Computed values

Crystal  Space group  System  Method  Remark  Result
Mg2GeSiN4  Pc  +2.4% uniaxial strain along [100]  PBE  -  hole mass (harmonic mean over directions) 1.742 m_e
Ba3HfTi2O9  P4/mmm, no. 123  at a pressure of 3 GPa  PBE  doubtful  hole mass (harmonic mean over directions) 1.171 m_e
CaMgAsI  Pmm2  -  LDA  doubtful  hole mass (harmonic mean over directions) 1.892 m_e
ordered Hf0.25Zr0.25Ti0.5O2  C222, no. 21  +4.5% (001) biaxial strain  PW91  doubtful  hole mass (harmonic mean over directions) 2.100 m_e
ordered In0.25Ga0.375Al0.375N  Pm, no. 6  -1% (001) biaxial strain  PBEsol  -  hole mass (harmonic mean over directions) 0.598 m_e; energy relative to the unstrained cell 2.882 meV/atom; mean in-plane stress, positive in tension -3.754 GPa
CaCd2P2  P-3m1  -2% biaxial strain in the (0001) plane  PBEsol  -  hole mass (harmonic mean over directions) 0.186 m_e; energy relative to the unstrained cell 8.917 meV/atom; mean in-plane stress, positive in tension -3.204 GPa
HfSnS3O  Cm  +2.4% uniaxial strain along [010]  PBE  -  hole mass (harmonic mean over directions) 1.179 m_e; energy relative to the unstrained cell 4.295 meV/atom; uniaxial stress, positive in tension 2.693 GPa
Ge2SbScTe5  P3m1, no. 156  -  GLLB-SC  -  hole mass (harmonic mean over directions) 0.126 m_e